Calculated properties

Calculations on Nb₆InSi (space group Pm-3) with DFT (r2SCAN) yield an absorption cross section per particle volume (C_abs/V) for a small sphere immersed in water, 400 to 700 nm of 12 μm²/μm³ and an absorption cross section per particle volume (C_abs/V) for a small sphere immersed in water, 700 to 1350 nm of 4.5 μm²/μm³.